Simulation summary

formula	symmetry	method	Drude plasma frequency [eV]	root mean square (RMS) electron velocity on the Fermi surface [×10⁵ m/s]	ρλ [×10⁻¹⁶ Ω m²]	lowest Drude plasma frequency [eV]	Drude plasma energy (maximum over directions) [eV]	figure of merit ρλ along the optimal transport axis [×10⁻¹⁶ Ω m²]
intermetallic ScPt₆Cu₅	P2/m, monoclinic	r2SCAN	5.02	6.08	12.5	4.45	5.56	10.0